DFT results

[DFT-PBE] GaNbC2 (No. 186) (remark: doubtful): me* = 0.78 m₀
[DFT-r2SCAN] HfZrO4 (P4/nbm): me* = 0.85 m₀
[DFT-PBEsol] LiCaAlF6 (P-31c), +1.5% biaxial strain in the (0001) plane, other dimensions held: me* = 0.58 m₀
[DFT-PBE] tetragonal potassium hexachlorostannate (No. 128), +3% uniaxial strain along [001], other dimensions held: me* = 0.77 m₀
[DFT-r2SCAN] Y2SnTiO6 (No. 155) (remark: doubtful): me* = 4.55 m₀
[DFT-PBEsol] MgTiO3 (R-3c) (remark: doubtful): me* = 0.86 m₀
[DFT-PBE] Sn3GeSi2N8 (Pm), +1.5% biaxial strain in the (100) plane, other dimensions held: me* = 0.20 m₀
[DFT (LDA)] W4Se5Te3 (No. 156): me* = 0.47 m₀
[DFT-PBE] NaGeNO (No. 29), +1.5% shear strain between [001] and [010]: me* = 0.33 m₀
[DFT (LDA)] Ge3Si2 (No. 160), -2.4% biaxial strain in the (0001) plane (remark: doubtful: the gap is so narrow that the bands may be inverted): me* = 0.29 m₀
[AM05] Na4SSe (No. 123), +2% biaxial strain in the (001) plane: me* = 0.26 m₀
[DFT-PBEsol] Sr2SnTiO6 (No. 25) (remark: doubtful): me* = 1.05 m₀
[DFT-PBEsol] SnSi4C5 (No. 160), +1.5% biaxial strain in the (0001) plane: me* = 0.36 m₀
[DFT-r2SCAN] α-silver antimony sulfide (No. 15), -1.5% uniaxial strain along [001]: me* = 0.58 m₀
[DFT-PBEsol] InGa3O6 (Cm), at 3 GPa: me* = 0.21 m₀
[DFT-PBEsol] SrCaPbTiO6 (No. 82), -2.25% biaxial strain in the (001) plane: me* = 0.43 m₀